Calculated properties

## tetragonal As<sub>2</sub>Ga<sub>4</sub>NP (I-42m)
r2SCAN results
lattice constant a: 5.331 Å
lattice constant c: 10.57 Å
density: 5.237 g/cm³
mean distance to the nearest neighbour: 2.165 Å
mean distance from Ga to its nearest neighbour: 2.016 Å

## Pd11SiIn4 (Cm), close pair
r2SCAN results
remark: doubtful: the reference from which the result counts may be unsound
interaction energy of the pair (negative for attraction): -0.859 eV

## orthorhombic HfNi<sub>2</sub>Si<sub>2</sub>Ti (Amm2)
r2SCAN results
density of states within about 0.4 eV of the Fermi level: 0.595 states/eV per atom

## (11-20) trigonal Pt<sub>3</sub>Si<sub>3</sub>Ti<sub>2</sub>Zr surface (P3m1), slab thickness = 6.3 Å
WC results
work function: 3.80 eV

## monoclinic CaN<sub>4</sub>Sr (C2), Eu substituting for Sr, 1 out of 4
r2SCAN results
spin polarisation near the Fermi level: 1.19 %
net spin moment of the cell: 6.194 μB
largest spin moment on one atom: 6.529 μB

## (0 1 0) monoclinic KOTl surface (C2/m), slab thickness = 7.2 Å
HSEsol results
calculated band gap: 2.06 eV

## Ta3In (Pm-3n), neutral Ta vacancy, 32-atom cell, Ta-rich
rev-vdW-DF2 results
remark: doubtful: it includes the strain energy of another functional's geometry
formation energy: 1.83 eV

## tetragonal Mo<sub>3</sub>V<sub>5</sub> (P4/mmm)
r2SCAN results
density of states within about 0.4 eV of the Fermi level: 1.082 states/eV per atom

## CsCl-type CoSc, Ir substituting for Co, 1 out of 16
PBEsol results
largest spin moment on one atom: 0.292 μB

## MgCuZn2Se4 (I-42m), (100) surface, 14.0 Å film
PBEsol results
calculated band gap: 0.00 eV

## trigonal AcAsAuH (P3m1)
HSE06 results
calculated widest gap near the Fermi level: 0.492 eV
calculated gap between filled and empty levels: 0.492 eV

## 4Hb-tantalum diselenide, Bi substituting for Ta (site 1 of 2), 1 out of 16
r²SCAN+D3(BJ) results
lattice constant a: 3.517 Å
lattice constant c: 25.07 Å
mean distance from the doped site to its 6 nearest neighbours: 2.748 Å
change in volume per atom: 2.336 %

## γ-N<sub>3</sub>Nb<sub>4</sub>, Mg substituting for Nb (5-fold site), 12.5% Mg substitution
r2SCAN results
density of states within about 0.4 eV of the Fermi level: 0.342 states/eV per atom

## HfFeCoGa (F-43m), Ni substituting for Co, 1 in 8
PBEsol results
density of states within about 0.4 eV of the Fermi level: 0.539 states/eV per atom

## Mg2CdZnTe4 (R3m), neutral Mg-on-Cd antisite, 32-atom cell
TASK results
calculated widest gap near the Fermi level: 2.595 eV
calculated gap between filled and empty levels: 2.595 eV

## monoclinic Se<sub>4</sub>SnZr (C2/m)
r²SCAN+D3(BJ) results
volume: 26.1 Å³/atom